DFT results

Within HSE06, HgSb4Te7 (space group P-3m1) is found to have a computed band gap of 0.06 eV.
Within r2SCAN, a Ba2NF(10-14) slab (space group R-3m) is found to have a surface energy of 0.33 J/m².
Within r2SCAN, TlSc4S3 (space group P63/mmc) is found to have a volume of 19.4 Å³ per atom.
Within r²SCAN+rVV10, a Bi24RhSb7S48(1-11) slab (space group P1) is found to have a surface energy of 0.43 J/m².
Cu12(CO4)(PO4)3 (space group P3m1) was studied in r2SCAN, where its density equals 5.27 g/cm³, its energy above competing phases equals 132 meV/atom, its cohesive energy equals 4.55 eV/atom and its states at Fermi level equals 0.30 per eV per atom.
a Hf6N(2-1-12) slab (space group P-31c) was studied in r2SCAN, where its surface energy equals 2.16 J/m².
Within HSE06, CuInTeS (space group I212121) is found to have a computed band gap of 0.78 eV.
Within r2SCAN, a Mg5GaSn(10-1) slab (space group C2/m) (remark: on (10−1), nearest to Mg) is found to have a barrier to splitting gaseous H2 in r2SCAN of 0.668 eV and a transition-state energy for splitting H2 in r2SCAN of 0.67 eV.
AlRu2O6 (space group P4_2/mnm) was studied in r2SCAN, where its largest atomic moment equals 1.22 μB, its magnetisation equals 0.00 T, its size of the spin polarisation at Fermi level equals 0.00 % and its lead of parallel spins over the best other order equals -163 meV per magnetic atom.
Within the study of a defect (r²SCAN, against HSE06's band edges), a Tl atom occupying a Zn lattice site (TlZn) in Cu2ZnSiTe2S2 (space group C2) is found to have a defect's formation energy in mid-gap, under the growth that favours it of 1.23 eV.
Within an optimally tuned hybrid with spin-orbit coupling, yttrium scandate (YScO3) (space group Ibca) is found to have a computed band gap of 6.41 eV. Measurements on YScO3 (phase not stated) find a band gap of 5.8 eV (film, co-sputtered on Ge).
Within r2SCAN, an Y2Ni4Ga3(101) slab (space group Cmce) (spin polarization neglected) is found to have a surface energy of 1.38 J/m².
Within r2SCAN, Co2AlSn (space group Fm-3m) is found to have a formation energy of -0.13 eV per atom.
a GdGa(111) slab (space group Cmcm) was studied in r2SCAN, where its work function equals 3.62 eV.
KYSiS4 (space group P2_1) was studied in r²SCAN, averaged at 300 K, over all directions, where its mean hole mass equals 2.03 mₑ.
a La2Cu7Al3(100) slab (space group P2/m) was studied in r2SCAN, where its work function equals 3.71 eV.